Computed values

GeSi$_3$O$_8$ (C2, No. 5) was studied in GGA-PBE, where its cell volume per atom equals 15.4 A^3/atom.
Within PET-OMat-S (machine-learned potential), GdLaPd4 (F-43m) (-2% biaxial strain in the (001) plane) is found to have an energy difference ΔE with respect to the unstrained lattice of 5.978 meV per atom and a ⟨σ$_∥$⟩ (tension positive) of -2.463 GPa.
Within GGA-PBEsol, GeTeO4 (Cmmm) (on the lattice of SnTeO4) (remark: without LO-TO splitting) is found to have a top zone-centre optical mode of 565 1/cm.
the manganese cobalt germanide MnCo$_2$Ge (Fm$\bar{3}$m, No. 225) was studied in r²SCAN, where its N(E) within ~0.2 eV of E$_F$ equals 0.315 states/eV per atom, its ⟨v$_F$⟩ equals 5.488 10⁵ m/s, its spin polarisation of the electronic states near the Fermi level equals 78.73 %, its Voigt–Reuss–Hill shear modulus equals 106.8 GPa, its E$_{VRH}$ equals 274.2 GPa and its single-crystal elastic constant C11 equals 306.7 GPa.